r²SCAN gives NbVPt2 (space group P4/mmm) a resistivity times mean free path along worst axis of 10.1 ×10⁻¹⁶ Ω m².
r²SCAN predicts that CaPt3B (space group P-6m2) has a states at Fermi level with spin-orbit coupling of 0.15 per eV per atom and a cohesive energy with spin-orbit coupling of 5.51 eV/atom.
r2SCAN+U gives Sr3Co2O7 (space group I4/mmm) a plasma frequency of 2.33 eV, a rms Fermi velocity of 5.87 ×10⁵ m/s, a resistivity times mean free path of 56.4 ×10⁻¹⁶ Ω m², a lowest plasma frequency of 0.56 eV, a highest plasma frequency of 2.83 eV and a resistivity times mean free path along best axis of 38.8 ×10⁻¹⁶ Ω m².
r2SCAN+rVV10 gives NaInCl3 (space group R3) a calculated least direct gap of 2.96 eV.
r²SCAN predicts that AgZnMn4Se8 (space group F-43m) has a log moment slope with log volume of 0.58 and a hydrostatic bulk modulus of 67.1 GPa.
HSE gives KEuGe2O6 (space group C2/c) a calculated least direct gap of 3.29 eV.
r²SCAN gives V3W2 (space group C2/m) an interband ε2 (3 eV) of 20 and an interband ε2 (5 eV) of 18.
r²SCAN gives Zr3Bi (space group P4/mmm) a states at the Fermi level of 0.96 per eV per atom.